First-principles data

formula, case, functional, remark, result
amorphous oxide with a metal composition of In:Ga:Zn = 2:1:2, "In atom (bonded to 5 O; 3.61 Å from the defect) at an O vacancy holding one H (charge -1; as H on metal; the missing O was bonded to 1 In, 1 Ga and 1 Zn; nearest metals Ga at 1.9 Å, Zn at 1.9 Å, In at 2.2 Å, In at 3.5 Å and Ga at 3.5 Å)", LAK on r2SCAN geometries, "such values missed their lab check, which had only other elements; a learned potential made the glass; it may ionize in a larger cell; metals trap two of the electrons, and in HSE06 such forms are almost never as stable as charge +1; the sign means little, as η is near 1", quadrupole coupling C_Q of ¹¹⁵In 152 MHz
a-InGaZnO4 at a low density of 5.53 g/cm³, "In atom (bonded to 6 O at 2.11 to 2.24 Å), defect-free, quenched sample 8", HSE06 on r2SCAN geometries, "such values missed their lab check, which had only other elements; a learned potential made the glass", quadrupole coupling C_Q of ¹¹⁵In 155 MHz
amorphous In-Ga oxide (In:Ga = 3:1), "In atom (bonded to 5 O; to 6 O without the defect; 2.40 Å from the defect) at an O vacancy (charge 0; the missing O was bonded to 3 In and 1 Ga; nearest metals Ga at 1.6 Å, In at 1.9 Å, In at 2.4 Å, In at 2.5 Å and In at 3.7 Å)", LAK on r2SCAN geometries, "such values missed their lab check, which had only other elements; a learned potential made the glass", quadrupole coupling C_Q of ¹¹⁵In 151 MHz
amorphous In2O3, "In atom (bonded to 6 O at 2.09 to 2.52 Å), defect-free, quenched sample 2", DFT (r2SCAN), "such values missed their lab check, which had only other elements; a learned potential made the glass", quadrupole coupling C_Q of ¹¹⁵In 323 MHz; field-gradient asymmetry η 0.24
amorphous oxide with a metal composition of In:Ga:Zn = 10:1:1, "In atom (bonded to 6 O; 3.61 Å from the defect) at interstitial H (charge -1; as H on metal; nearest metals In at 1.9 Å, In at 2.2 Å, In at 2.6 Å, In at 3.2 Å and In at 3.3 Å)", HSE06 on r2SCAN geometries, "such values missed their lab check, which had only other elements; a learned potential made the glass; usually not the lowest form at this charge", quadrupole coupling C_Q of ¹¹⁵In 189 MHz
amorphous oxide with a metal composition of In:Ga:Zn = 2:1:1, "In atom (bonded to 5 O; 3.44 Å from the defect) at interstitial H (charge -1; as H on metal; nearest metals In at 1.7 Å, Zn at 2.3 Å, Ga at 3.0 Å, In at 3.4 Å and In at 3.4 Å)", LAK on r2SCAN geometries, "such values missed their lab check, which had only other elements; a learned potential made the glass; usually not the lowest form at this charge", quadrupole coupling C_Q of ¹¹⁵In 181 MHz
amorphous In-Ga-Zn oxide (In:Ga:Zn = 2:2:1), "In atom (bonded to 5 O; 3.03 Å from the defect) at interstitial H (charge -1; as a hydroxyl; nearest metals Zn at 2.4 Å, Ga at 2.5 Å, In at 2.5 Å, In at 3.0 Å and Ga at 3.2 Å)", DFT (r2SCAN), "such values missed their lab check, which had only other elements; a learned potential made the glass; it may ionize in a larger cell; metals trap two of the electrons, and in HSE06 such forms are almost never as stable as charge +1; the sign means little, as η is near 1", quadrupole coupling C_Q of ¹¹⁵In 118 MHz; field-gradient asymmetry η 0.99